| Compound | Case | Functional | Remark | Result |
|---|---|---|---|---|
| lone strontium atom on a free-standing one-layer 1H-WS2 membrane with one vacant S column (two S atoms missing) | at the transition state for crossing the sheet | r²SCAN+rVV10 | - | deformation energy of the sheet 6.41 eV |
| gas-phase dissociative ionization e⁻ + IrMe(CO)3 → Ir(CO)3 + CH3⁺ + 2 e⁻ | - | PBE0-D3(BJ)//ωB97X-D3(BJ) | not checked against measurements | thermochemical onset at 0 K 12.72 eV |
| gas-phase VOF3 fragmenting into VF3 and atomic oxygen | - | CCSD(T)//ωB97X-D3(BJ) | not checked against measurements; some of this molecule's thresholds have a large triples correction | dissociation energy at 0 K 5.98 eV |
| the aqueous cleavage of the Ga-As bond of Ga(OH)2(H2O)-AsH2 (a cluster model of GaAs) by water | 2 further explicit waters, in pure water, hydrolysis | r²SCAN-D4/SMD//B3LYP-D4 | this method missed its lab check; the metal has fewer neighbors than in many solids, so may react far more easily than its film; the metal may hold too few waters; ωB97M-V's barriers on metals are below measured ones | Gibbs free energy barrier at 25 °C (largest rise from the reactants or any preceding minimum) 66.4 kJ/mol; log10 of the per-bond transition state theory rate in s⁻¹ at 25 °C in pure H2O 1.2 |